DFT results

LaPt2Zn3 in P6/mmm was studied in r2SCAN meta-GGA, where its ħω_p equals 5.74 eV, its rms Fermi velocity ⟨v_F²⟩^(1/2) equals 7.51 ×10⁵ m/s, its ρ0 × λ equals 11.9 ×10⁻¹⁶ Ω m², its lowest Drude plasma frequency equals 4.15 eV, its maximum Drude plasma frequency equals 8.03 eV and its ρλ along the most favorable axis equals 6.64 ×10⁻¹⁶ Ω m².
Within r2SCAN meta-GGA, rhombohedral Sc4Rh2PdAu in R-3m is found to have a V/N of 17.6 A^3/atom.
Y8AsTe4Se3 in R-3m was studied in r2SCAN+rVV10, where its mean Y Bader volume equals 16.6 Å^3, its mean As Bader volume equals 33.5 Å^3, its mean Te Bader volume equals 40.0 Å^3 and its mean Se Bader volume equals 31.9 Å^3.
Within r2SCAN meta-GGA, Ca2Co in I4/mmm is found to have a maximum spin moment within an atomic sphere of 1.63 μB.
Within r2SCAN meta-GGA, orthorhombic ScPd2Au in Pmmn is found to have a CIE 1976 lightness of 74, a CIELAB red-green coordinate a* of 1, a CIELAB b* of -2 and a CIELAB chroma C* of 2.
Within r2SCAN meta-GGA, hexagonal VCrAlC in P63mc is found to have a shortest Cr–C bond length of 1.98 Å, a shortest V–C bond length of 2.01 Å and a shortest Cr–Al bond length of 2.71 Å.
tetragonal ScZnGa5 in P4/mmm was studied in r2SCAN meta-GGA, where its reflectivity at 450 nm equals 68 %, its reflectivity at 550 nm equals 72 %, its reflectivity at 633 nm equals 74 % and its reflectivity at 650 nm equals 74 %.
tetragonal Zr2Pd9Ge in P4/mmm was studied in r2SCAN meta-GGA, where its real part ε1 of the complex permittivity for 633 nm light equals 14 and its imaginary part of the dielectric constant at a wavelength of 633 nm equals 32.